{"formula": "V2MoO8", "sg": "Cmm2, orthorhombic", "case": "+1.5% uniaxial strain along [100], other dimensions held", "xc": "r2SCAN", "hole mass (harmonic mean over directions) [m_e]": 1.973, "energy relative to the unstrained cell [meV/atom]": 2.523, "uniaxial stress, positive in tension [GPa]": 4.456}
{"formula": "Sr2NiPdS4", "sg": "C2/m, monoclinic", "xc": "r2SCAN", "remark": "doubtful: the gap is so narrow that the bands may be inverted", "hole mass (harmonic mean over directions) [m_e]": 2.929}
{"formula": "gamma-SeO2", "sg": "Pmc21, orthorhombic", "case": "+5.4% shear strain between [001] and [100]", "xc": "r²SCAN+D3(BJ)", "hole mass (harmonic mean over directions) [m_e]": 2.646, "energy relative to the unstrained cell [meV/atom]": 1.500, "shear stress [GPa]": 0.610}
{"formula": "Zr3GeO8", "sg": "I-42m, tetragonal", "case": "at 4.5 GPa", "xc": "TASK", "hole mass (harmonic mean over directions) [m_e]": 2.275}
{"formula": "RbTlCu2H4", "sg": "F-43m, cubic", "case": "on the lattice of RbKCu2H4", "xc": "r2SCAN", "hole mass (harmonic mean over directions) [m_e]": 0.439}
{"formula": "tilasite (CaMgAsO4F)", "xc": "PBEsol", "hole mass (harmonic mean over directions) [m_e]": 4.478}
{"formula": "Sc3Y2Ga2N7", "sg": "R3m, rhombohedral", "case": "+1.2% biaxial strain in the (0001) plane", "xc": "PBEsol", "hole mass (harmonic mean over directions) [m_e]": 0.529, "energy relative to the unstrained cell [meV/atom]": 4.309, "mean in-plane stress, positive in tension [GPa]": 5.076}
{"formula": "In5Br4I", "sg": "C2/m", "xc": "r2SCAN", "remark": "doubtful", "hole mass (harmonic mean over directions) [m_e]": 0.304}
{"formula": "Mg6Zn4Se2TeS7", "sg": "Pm, monoclinic", "xc": "r2SCAN", "hole mass (harmonic mean over directions) [m_e]": 0.559}
{"formula": "PbZn2O3", "sg": "Immm, orthorhombic", "case": "at 2.5 GPa", "xc": "PBEsol+U", "hole mass (harmonic mean over directions) [m_e]": 0.602}
{"formula": "Hf3S5Se", "sg": "Cm, monoclinic", "xc": "HLE17", "hole mass (harmonic mean over directions) [m_e]": 0.409}
{"formula": "C22H18B2", "sg": "P21/c, monoclinic", "case": "at 8 GPa", "xc": "non-SCC DFTB+LJ (tight binding)", "remark": "doubtful", "hole mass (harmonic mean over directions) [m_e]": 6.195}
{"formula": "Pb3MoO6", "sg": "C2/m, monoclinic", "case": "-2% biaxial strain in the (001) plane", "xc": "r2SCAN", "hole mass (harmonic mean over directions) [m_e]": 0.582, "median energy of the optical transitions [eV]": 4.655, "energy relative to the unstrained cell [meV/atom]": 5.490, "mean in-plane stress, positive in tension [GPa]": -2.762}
{"formula": "K2SI3Br3", "sg": "Fmm2, orthorhombic", "case": "+2.4% biaxial strain in the (001) plane", "xc": "PBEsol+D3", "remark": "doubtful", "hole mass (harmonic mean over directions) [m_e]": 0.825}
{"formula": "BaTeF6", "sg": "C2/m", "xc": "PBEsol", "remark": "doubtful", "hole mass (harmonic mean over directions) [m_e]": 0.938}
{"formula": "Na2Ga2SeTe3", "sg": "Fmm2, orthorhombic", "case": "-1.2% biaxial strain in the (010) plane", "xc": "LDA", "remark": "doubtful: the gap is so narrow that the bands may be inverted", "hole mass (harmonic mean over directions) [m_e]": 0.463}
{"formula": "Li2AgAsI6", "sg": "R-3, rhombohedral", "case": "at 2 GPa", "xc": "PBEsol", "hole mass (harmonic mean over directions) [m_e]": 0.463}
{"formula": "GaInO3", "sg": "P2/m, monoclinic", "xc": "r2SCAN", "remark": "doubtful", "hole mass (harmonic mean over directions) [m_e]": 2.066}
{"formula": "C4H6N4O3S2", "sg": "P-1", "case": "-0.5% biaxial strain in the (100) plane", "xc": "r²SCAN+D4", "remark": "doubtful", "hole mass (harmonic mean over directions) [m_e]": 6.037}
{"formula": "BiGaO3", "sg": "P4mm", "xc": "r²SCAN+D3(BJ)", "hole mass (harmonic mean over directions) [m_e]": 0.697}
{"formula": "SrSnHf2O6", "sg": "P4/mmm, tetragonal", "xc": "MS2", "remark": "doubtful", "hole mass (harmonic mean over directions) [m_e]": 1.336}
{"formula": "Mg6SnO8", "sg": "Fm-3m, cubic", "case": "-1.5% biaxial strain in the (001) plane", "xc": "r2SCAN", "remark": "doubtful", "hole mass (harmonic mean over directions) [m_e]": 1.473}
{"formula": "BaNiO2", "sg": "Cmcm", "case": "+1.6% biaxial strain in the (100) plane", "xc": "LDA", "remark": "doubtful: the gap is so narrow that the bands may be inverted", "hole mass (harmonic mean over directions) [m_e]": 1.450}
{"formula": "NaCa4Ta3O12", "sg": "Im-3m", "xc": "vdW-DF2", "remark": "doubtful", "hole mass (harmonic mean over directions) [m_e]": 2.949}